Calculated properties

Q: What does r2SCAN+rVV10 give for Ac₃AsSe₂ [Immm, No. 71]?
A: The magnetic moment is 0.00 μB/atom.

Q: What does r²SCAN give for La5Si3O13 [P63/m]?
A: The density is 5.47 g/cm³, the energy above competing phases is 49 meV/atom and the cohesive energy is 6.86 eV/atom.

Q: What does r²SCAN give for La₅Ru₄As₄O₆ [I4/mmm, No. 139]?
A: The magnetic moment is 0.00 μB/atom.

Q: What does Boltzmann equation in PET-MAD, on a structure that the potential relaxed and DFT didn't give for BeZnAl₂As₂Te₂ [R3m, No. 160] (temperature: 300)?
A: The share of the lattice thermal conductivity that is tunnelling between modes at 300 K by the Boltzmann equation in a learned potential is 0.29 %, the share of the heat-carrying phonons' scattering that is by four-phonon collisions at 300 K by the Boltzmann equation in a learned potential is 12.2 %, the free path beyond which half of the heat is carried at 300 K by the Boltzmann equation in a learned potential is 112.0 nm, the lattice thermal conductivity along a at 300 K by the Boltzmann equation in a learned potential is 31.00 W/(m K), the lattice thermal conductivity along b at 300 K by the Boltzmann equation in a learned potential is 31.00 W/(m K) and the lattice thermal conductivity along c at 300 K by the Boltzmann equation in a learned potential is 14.11 W/(m K).

Q: What does G0W0 with spin-orbit coupling give for Zn₅BeSe₄Br₄ [P222, No. 16]?
A: The theoretical band gap is 3.28 eV.

Q: What does HSE06+D3 give for W2S7 [P3m1]?
A: The theoretical band gap is 1.79 eV.

Task: estimate the r²SCAN result for Mn3Fe4Co8Ga [Pm-3m].
Answer: energy above competing phases 7 meV/atom, cohesive energy 4.53 eV/atom and states at Fermi level 0.32 per eV per atom

Task: estimate the r²SCAN result for Zr₆C₂ON₂ [C2/m, No. 12].
Answer: magnetic moment 0.00 μB/atom

Q: What does r2SCAN+DMFT at 600 K with a fixed double counting give for Ti₄V₄Fe₁₅Si₉ [F4̄3m, No. 216]?
A: The paramagnet's power factor at 600 K by DMFT is 25.0 μW/(cm K²).

Task: estimate the r2SCAN, from the optical spectrum result for BiScGaO₄ [R3̄m, No. 166].
Answer: plasma energy of the free electrons 3.63 eV

Q: What does r²SCAN give for ZnSbAsO6 [P42nm]?
A: The volume is 10.4 Å³/atom.

Q: What does r2SCAN+U give for YCu₂O₄ [C2/c, No. 15]?
A: The theoretical Kane energy of the transition across the least direct gap is 0.08 eV, the theoretical height of the onset of absorption above the band gap is 0.07 eV, the birefringence at 589 nm is 1.155 and the refractive index at 589 nm is 3.18.

Q: What does r2SCANh give for GeNbWO₅N [Cc, No. 9]?
A: The theoretical band gap is 1.92 eV.

Q: What does r²SCAN give for Ag₃PO₄ [P4̄3n, No. 218]?
A: The density is 6.38 g/cm³, the energy above competing phases is 12 meV/atom and the cohesive energy is 4.14 eV/atom.
In the lab, it shows a density of 6.37 g/cm³.

Task: estimate the r2SCAN+rVV10 result for InGaN2 [Pmc21].
Answer: bulk modulus 169 GPa

Q: What does r2SCAN+rVV10 give for KVCl₆ [C2/c, No. 15]?
A: The formation energy is -1.55 eV/atom.